DFT results

Formula & Space group & Theory & Formation energy per atom [eV per atom] \\
\hline
strontium magnesium silver germanide SrMgAg$_{2}$Ge & Imm2, no. 44 & DFT (r2SCAN) & -0.32 \\
Ca$_{2}$GeS$_{4}$ & P2$_{1}$, no. 4 & DFT (r2SCAN) & -1.55 \\
uranium iron phosphide U$_{2}$Fe$_{12}$P$_{7}$ & P$\bar{6}$, no. 174 & DFT (r2SCAN) & -0.49 \\
LaFe3 & R-3m & DFT (r2SCAN) & 0.16 \\
Cs$_{4}$OBrF & P2$_{1}$/m, no. 11 & r²SCAN+rVV10 & -1.88 \\
thorium protactinium plutonium phosphide ThPa$_{2}$Pu$_{3}$P$_{6}$ & C2/m, no. 12 & DFT (r2SCAN) & -1.56 \\
intermetallic Sc$_{3}$Pd$_{2}$Ag$_{4}$ & C2/c, no. 15 & DFT (r2SCAN) & -0.44 \\
TiU$_{4}$O$_{4}$Se$_{4}$ & C2/m, no. 12 & DFT (r2SCAN) & -2.58 \\
cesium titanium bromide CsTiBr$_{4}$ & C2/c, no. 15 & r²SCAN+U+rVV10 & -1.62 \\
InHf$_{4}$C$_{2}$S & P$\bar{6}$m2, no. 187 & DFT (r2SCAN) & -1.16 \\
C$_{12}$H$_{8}$MnN$_{8}$ & P2$_{1}$, no. 4 & r²SCAN+rVV10 & 0.03 \\
Sr6MgAg5 & Immm & DFT (r2SCAN) & -0.18 \\